Simulation summary

hexagonal MoSe2Te2W (space group P-6m2, #187), neutral W-on-Mo antisite defect, 24-atom cell by rVV10 -> average nearest-neighbor outward relaxation at the defect site 0.004 Å, largest displacement magnitude among host-lattice atoms 0.004 Å
HfZr3 (space group P-6m2), neutral Hf vacancy, 36-atom cell by PBEsol -> average nearest-neighbor outward relaxation at the defect site -0.016 Å, largest displacement magnitude among host-lattice atoms 0.034 Å
cubic Ge5N8Si (space group F-43m, #216), neutral vacant N site (next to 3 Ge and 1 Si), 28-atom cell by PBEsol -> average nearest-neighbor outward relaxation at the defect site 0.019 Å, largest displacement magnitude among host-lattice atoms 0.072 Å
cubic Laves phase Mn2Zr, neutral Mn-on-Zr antisite defect, 24-atom cell by PBEsol -> average nearest-neighbor outward relaxation at the defect site -0.047 Å, largest displacement magnitude among host-lattice atoms 0.082 Å
trigonal C4Si3Sn (space group P3m1, #156), neutral vacant Sn site, under -1.5% of biaxial strain in the (0001) plane (on the ordered crystal's own axes), 32-atom cell by PBEsol -> average nearest-neighbor outward relaxation at the defect site -0.070 Å, largest displacement magnitude among host-lattice atoms 0.164 Å
3C-SiC (space group F-43m), neutral Si-on-C antisite, 54-atom cell by PBEsol -> average nearest-neighbor outward relaxation at the defect site 0.243 Å, largest displacement magnitude among host-lattice atoms 0.243 Å
CdS (space group I-4m2), neutral Cd vacancy, under +2% of biaxial strain in the (001) plane, 32-atom cell by PBE -> average nearest-neighbor outward relaxation at the defect site -0.016 Å, largest displacement magnitude among host-lattice atoms 0.071 Å
trigonal MoSe2TaTe2 (space group P3m1, #156), neutral Te-on-Se antisite defect (next to 3 Mo), 24-atom cell by r2SCAN+rVV10 -> average nearest-neighbor outward relaxation at the defect site 0.054 Å, largest displacement magnitude among host-lattice atoms 0.113 Å